{"compound": "Y2Ir2Ge", "space_group": "C2/c", "method": "r²SCAN", "V/N [Å³/atom]": 20.1}
{"compound": "CaIrSi2", "space_group": "Cmcm", "method": "r²SCAN", "D_calc [g/cm^3]": 6.56, "decomposition energy ΔEd (compound minus competing phases) [meV per atom]": 19, "energy of cohesion [eV per atom]": 5.43, "Fermi-level density of states [per eV per atom]": 0.39}
{"compound": "Ba3Hf2O7", "space_group": "I4/mmm", "method": "r²SCAN", "shear modulus μ [GPa]": 75, "tensile modulus [GPa]": 189}
{"compound": "CsBa2Cr2F11", "space_group": "I4/mmm", "system": "(112) face", "method": "r2SCAN+U", "surface energy γ [J m-2]": 0.47}
{"compound": "Rb2Th(AsO4)2", "space_group": "P21/c", "method": "r2SCAN+rVV10", "incompressibility [GPa]": 56}
{"compound": "Sc2TeSe2", "space_group": "C2/m", "method": "r²SCAN", "V/N [Å³/atom]": 26.3}
{"compound": "CuFeO3", "space_group": "R-3", "method": "HSEsol", "site magnetic moment (max.) [Bohr magnetons]": 3.86, "magnetization [T]": 0.74}
{"compound": "NiGeO3", "space_group": "R-3", "method": "r2SCAN+U+rVV10", "incompressibility [GPa]": 221}
{"compound": "L11 NiCu", "space_group": "R-3m", "method": "isotropic Eliashberg theory in PBEsol", "isotropic Eliashberg Tc [K]": 0.0}
{"compound": "Nd2Fe15Al2", "space_group": "R-3m", "system": "double counting: fixed, bands: r2scan, kelvin: 300", "method": "r2SCAN+DMFT at 300 K with a fixed double counting, paramagnetic", "remark": "4f levels left out; 4f moments left out", "charge gap of the paramagnetic DMFT solution [eV]": 0.0, "largest dynamically screened local magnetic moment along a single axis in the paramagnetic phase (DMFT) [Bohr magnetons]": 1.29, "largest unscreened (instantaneous) local moment along one axis within DMFT [Bohr magnetons]": 2.21}
{"compound": "Zr2MoO6", "space_group": "C2/m", "method": "r²SCAN", "V/N [Å³/atom]": 11.3}
{"compound": "Mg3Rh3Bi", "space_group": "R-3m", "system": "(10-10) face", "method": "r²SCAN", "surface energy γ [J m-2]": 1.34}
{"compound": "cubic Sr2Si", "space_group": "Fm-3m", "method": "r²SCAN", "net magnetization [μB/atom]": 0.00}
{"compound": "HfPdGa2", "space_group": "Cmcm", "method": "r²SCAN", "V/N [Å³/atom]": 16.4}
{"compound": "V5Pt", "space_group": "C2/m", "method": "r²SCAN", "V/N [Å³/atom]": 13.5}
{"compound": "Ba2ZnP2", "space_group": "Ibam", "system": "(110) surface", "method": "r2SCAN+rVV10", "surface energy γ [J m-2]": 0.64}